## hexagonal germanium dioxide, Hf_Ge–N_O, lowest-energy configuration for each charge state
r²SCAN results
remark: the pair may not be bound; its two charges lie on unlike sites or axes; not checked against measurements
charge-state transition level (0/−) referenced to the VBM: 2.72 eV
dε(0/-1)/dP, referenced to the VBM: 5 meV/GPa
pressure coefficient of EC − ε(0/-1): 37 meV/GPa

## theta-Al2O3 (space group C2/m), F on O's site next to Mg on Al's site, in its lowest form at each charge
HSE results
remark: not checked against measurements
charge-state transition level (+/0) referenced to the VBM: 0.16 eV
dε(+1/0)/dP, referenced to the VBM: -8 meV/GPa
pressure coefficient of EC − ε(+1/0): 53 meV/GPa

## wurtzite gallium nitride, Li_Ga–Sc_Ga, net spin moment: 2 μB for charge 0, 1 μB for charge -1
DD-r2SCAN results
remark: the spin is unsure
charge-state transition level (0/−) referenced to the VBM: 0.90 eV
charge-state transition level (0/−) under the CBM: 2.79 eV

## 4H-silicon carbide, P_Si–Va_Si, one Si(h) and one Si(k) site, total magnetic moment 3 μB in charge state 0 and 2 μB in charge state -1, metastable configuration for charge 0
HSE results
charge-state transition level (0/−) referenced to the VBM: 1.69 eV
charge-state transition level (0/−) under the CBM: 1.45 eV

## cubic yttrium oxide (space group Ia-3), H_i, net spin moment: 0 μB for charge +1, 1 μB for charge 0
HISS results
remark: one charge is never the lowest (negative U); this method missed its lab check
charge-state transition level (+/0) referenced to the VBM: 5.79 eV
charge-state transition level (+/0) under the CBM: 0.63 eV

## HfSiO4 (space group I41/amd), Ti on Hf's site, net spin 0 μB at charge 0 and 1 μB at charge -1
r²SCAN results
remark: this method missed its lab check
charge-state transition level (0/−) referenced to the VBM: 3.40 eV
charge-state transition level (0/−) under the CBM: 2.60 eV

## stibnite antimony trisulfide (space group Pnma), Ta_Sb, Wyckoff position 4c, coordinated by 5 S at an average distance of 2.70 Å
r2SCAN+rVV10 with HSE06 band edges results
remark: a lower state may be missing; spin-orbit coupling matters here, and is left out; less sure for a partly filled d or f shell
charge-state transition level (2+/+) referenced to the VBM: 1.37 eV
charge-state transition level (2+/+) under the CBM: 0.46 eV
charge-state transition level (+/−) referenced to the VBM: 1.42 eV
charge-state transition level (+/−) under the CBM: 0.41 eV

## InAlP2 (space group P-4m2), interstitial As
DD-RSH-CAM results
remark: a lower state may be missing; this method missed its lab check
charge-state transition level (+/0) referenced to the VBM: 1.23 eV
charge-state transition level (+/0) under the CBM: 1.15 eV
charge-state transition level (0/−) referenced to the VBM: 1.61 eV
charge-state transition level (0/−) under the CBM: 0.77 eV

## GaAl7N8 (space group Cm), vanadium on the gallium site, ordered alloy
DD-RSH-CAM results
remark: less sure for a partly filled d or f shell; this method missed its lab check
charge-state transition level (2+/+) referenced to the VBM: 1.33 eV
charge-state transition level (2+/+) under the CBM: 4.66 eV
charge-state transition level (+/0) referenced to the VBM: 2.32 eV
charge-state transition level (+/0) under the CBM: 3.67 eV
charge-state transition level (0/−) referenced to the VBM: 5.18 eV
charge-state transition level (0/−) under the CBM: 0.80 eV

## trigonal tellurium, Al_i
r2SCAN+rVV10 with HSE06 band edges results
remark: an unsure finite-size correction; a lower state may be missing; spin-orbit coupling matters here, and is left out; this method missed its lab check
charge-state transition level (+/−) referenced to the VBM: 0.46 eV
charge-state transition level (+/−) under the CBM: 0.15 eV

## Zn4SeS3 (space group P-43m), Ta_i, ordered alloy
r2SCAN with HSE06 band edges results
remark: a lower state may be missing; spin-orbit coupling matters here, and is left out; less sure for a partly filled d or f shell; an unsure finite-size correction; the host's gap may be too narrow
charge-state transition level (3+/2+) referenced to the VBM: 0.64 eV
charge-state transition level (3+/2+) under the CBM: 2.39 eV

## sinoite (disilicon dinitride oxide), F_O, net magnetization 1 μB (q = 0), 0 μB (q = -1), metastable geometry for q = -1
HISS results
remark: one charge is never the lowest (negative U); this method missed its lab check
charge-state transition level (0/−) referenced to the VBM: 5.22 eV
charge-state transition level (0/−) under the CBM: 2.21 eV

## beta-Si3N4 (space group P63/m), C on N's site next to Si on N's site, in its lowest form at each charge
DD-r2SCAN results
remark: the pair may not be bound; its two charges lie on unlike sites or axes; not checked against measurements
charge-state transition level (0/2−) referenced to the VBM: 5.15 eV
dε(0/-2)/dP, referenced to the VBM: -8 meV/GPa
pressure coefficient of EC − ε(0/-2): 22 meV/GPa

## interstitial In in amorphous HfO2, cell average, taking the minimum-energy configuration from each cell
PBEsol on r2SCAN geometries results
remark: not checked against measurements; a learned potential made the glass
charge-state transition level (3+/+) referenced to the VBM: 2.11 eV

## trigonal lithium niobate, Mn_Nb
HSE results
remark: less sure for a partly filled d or f shell; a charge may not be stable; the host's gap is unsure; this method missed its lab check
charge-state transition level (2+/+) referenced to the VBM: 1.17 eV
charge-state transition level (2+/+) under the CBM: 3.96 eV
charge-state transition level (+/0) referenced to the VBM: 1.24 eV
charge-state transition level (+/0) under the CBM: 3.89 eV
charge-state transition level (0/−) referenced to the VBM: 1.38 eV
charge-state transition level (0/−) under the CBM: 3.75 eV

## zinc blende gallium arsenide (space group F-43m), B_Ga–Va_As, net spin moment: 0 μB for charge +3, 1 μB for charge +2
HISS results
remark: one charge is never the lowest (negative U); this method missed its lab check
charge-state transition level (3+/2+) referenced to the VBM: 0.54 eV
charge-state transition level (3+/2+) under the CBM: 1.18 eV